When a Si dangling bond (backed by two Si and one O) near the interface of SiO2 on Si0.75Ge0.25(001) strained to Si (0.7 Å into the Si0.75Ge0.25 from interface 2, total charge +1, reaction: Si-H → bare Si + H on a nearby anion) is calculated with r2SCAN (remark: one path at one site in one model; the end is hardly a minimum; the same calculation in HSE06 missed its lab check), the ΔE<sub>FS</sub> vs. neutral passivated site and a hole at the Si<sub>0.75</sub>Ge<sub>0.25</sub> valence band maximum is 2.13 eV.